{"compound": "AuInS2", "space_group": "P42/m", "method": "r²SCANh", "computed electronic band gap [eV]": 3.70}
{"compound": "Nb2Cu", "space_group": "P63/mmc", "method": "SCAN", "computed electronic band gap [eV]": 0.00}
{"compound": "Sn2ZnO3", "space_group": "P21/m", "method": "rev-vdW-DF2", "computed electronic band gap [eV]": 0.83}
{"compound": "SrHg5Bi4", "space_group": "P-3m1", "method": "mTASK", "computed electronic band gap [eV]": 0.00}
{"compound": "monoclinic CaSrRb₂AsP", "space_group": "Pm, No. 6", "system": "+3% uniaxial strain along [100]", "method": "r²SCAN+D3(BJ)", "computed electronic band gap [eV]": 1.62}
{"compound": "orthorhombic Co₂PtAl₃ intermetallic", "space_group": "Cmmm, No. 65", "method": "r2SCAN", "computed electronic band gap [eV]": 0.00}
{"compound": "trigonal CdZn₂S₃ (cadmium zinc sulfide)", "space_group": "P3m1, No. 156", "method": "HSE06", "computed electronic band gap [eV]": 2.45}
{"compound": "trigonal NiTi intermetallic", "space_group": "P3̄, No. 147", "system": "+2.25% shear strain between [0001] and [1-100]", "experiment": "unstrained NiTi (austenite, Pm-3m): band gap = 0 eV (metallic, no gap)", "method": "r²SCAN+rVV10", "computed electronic band gap [eV]": 0.00}